## monoclinic ZrO2 (space group P21/c), Se on O's site, charge +3, spin 1/2, on the O site with 3 Zr at a mean 2.09 Å, about C1 symmetry, nucleus: Se with 2 O at 1.90 to 2.04 Å and 4 Zr at 2.58 to 3.03 Å, part of the defect and with the most spin
r2SCAN on HSE06 geometries results
remark: this charge is never the stable one; the isotropic part lacks core polarization; in a test radical the isotropic part was over 25% off the all-electron value
Fermi contact hyperfine parameter a of ⁷⁷Se: 858 MHz
⁷⁷Se anisotropic HFCC A_dip (A∥ = A_iso + 2A_dip): 265 MHz